Computed values

Compound, Space group, Functional, Remark, Alloy formation enthalpy from the P21/m parent compounds AuSb and AuIn [meV per atom]
Au4InSb3, Cm, TM, doubtful: it includes the strain energy of another functional's geometry, 11.74